First-principles data

| Crystal | Space group | Theory | Remark | Result |
|---|---|---|---|---|
| HgSnBi2 | P4/mmm | HISS | - | density of states within about 0.4 eV of the Fermi energy 0.428 states/eV per atom |
| cubic TiFe$_{5}$ | No. 216 | vdW-DF-cx | doubtful | density of states within about 0.2 eV of the Fermi energy 0.877 states/eV per atom; spin polarisation near the Fermi level -25.39 %; largest atomic spin magnetic moment 2.834 μ_B |